First-principles data

monoclinic HgPH3 (P2_1/m, monoclinic), nanosheet, 2L by HISS+SOC => optical absorption of the free-standing film at λ = 589 nm 0.000 %, optical absorption of the free-standing film at λ = 193 nm 10.10 %
monoclinic PbSnO3(100) surface (C2/m, monoclinic), 12.5 Å thick film by DFT-PBEsol => optical absorption of the free-standing film at λ = 589 nm 0.011 %, optical absorption of the free-standing film at λ = 193 nm 18.34 %
trigonal Ta2Nb(10-10) surface (P-3m1, trigonal), 8.0 Å thick film by DFT-PBEsol => optical absorption of the free-standing film at λ = 589 nm 17.91 %, optical absorption of the free-standing film at λ = 193 nm 11.52 %
rock-salt KBr(001) surface (Fm-3m, cubic), 13.1 Å thick film by GW (G0W0@r2SCAN) (remark: doubtful) => optical absorption of the free-standing film at λ = 589 nm 0.000 %, optical absorption of the free-standing film at λ = 193 nm 0.000 %